Simulation summary

According to r²SCAN, Cu₂Ga₅O₂N (C2/m, no. 12) has a calculated density of 6.87 g/cc, an energy relative to competing phases of 136 meV per atom, an atomisation energy per atom of 3.99 eV/atom and an electronic density of states at the Fermi level N(EF) of 0.13 per eV per atom.
According to r²SCAN, Ti₂MoFe₆ (I4₁/amd, no. 141) has a calculated density of 7.40 g/cc, an energy relative to competing phases of 76 meV per atom, an atomisation energy per atom of 4.85 eV/atom and an electronic density of states at the Fermi level N(EF) of 0.67 per eV per atom.
According to r²SCAN, MnAu5 (P-3m1) has a calculated density of 16.61 g/cc, an energy relative to competing phases of 96 meV per atom, an atomisation energy per atom of 3.46 eV/atom and an electronic density of states at the Fermi level N(EF) of 0.33 per eV per atom.
At the r²SCAN level, LaPtNbO6 (Pc) shows a calculated density of 7.56 g/cc, an energy relative to competing phases of 52 meV per atom, an atomisation energy per atom of 6.12 eV/atom and an electronic density of states at the Fermi level N(EF) of 0.14 per eV per atom.
At the r²SCAN level, Sr₆C (C2/m, no. 12) shows a calculated density of 2.62 g/cc, an atomisation energy per atom of 2.67 eV/atom and an electronic density of states at the Fermi level N(EF) of 0.49 per eV per atom.
According to r2SCAN+D4, 2H-tungsten(IV) sulfide (P6₃/mmc, no. 194) has a calculated density of 7.53 g/cc and an energy relative to competing phases of -921 meV per atom. In experiments on it, the density is 7.5 g/cm³ (hexagonal, 298 K).
At the r2SCAN+rVV10 level, CuHgPCl (P2₁/c, no. 14) shows a calculated density of 6.51 g/cc, an energy relative to competing phases of 136 meV per atom, an atomisation energy per atom of 2.74 eV/atom and an electronic density of states at the Fermi level N(EF) of 0.02 per eV per atom.
According to r2SCAN+U, TiGeO₂ (Pmma, no. 51) has a calculated density of 4.51 g/cc, an energy relative to competing phases of 186 meV per atom and an electronic density of states at the Fermi level N(EF) of 0.18 per eV per atom.